Formula  System  Method  Remark  Result
N on O's site with added F near the interface of amorphous SiO2 on amorphous InGaZnO4  3.0 Å into the amorphous InGaZnO4 from interface 1  hybrid DFT (HSE06)  one site in one model; the glass itself may hold the carrier; includes a wider rearrangement of the stack; an unsure charge correction; its depth differs with its charge; this method missed its lab check  ε(+6/+4) − E_VBM, a-InGaZnO4 0.39 eV; ε(+4/-2) − E_VBM, a-InGaZnO4 2.56 eV
nitrogen substituting for oxygen near the interface of amorphous Al2O3 on amorphous InGaZnO4  0.2 Å into the amorphous InGaZnO4 from interface 1  TASK  one site in one model; one charge is only metastable; the glass itself may hold the carrier; includes a wider rearrangement of the stack; an unsure charge correction; its depth differs with its charge; the same calculation in HSE06 missed its lab check  ε(+7/+5) − E_VBM, a-InGaZnO4 -0.99 eV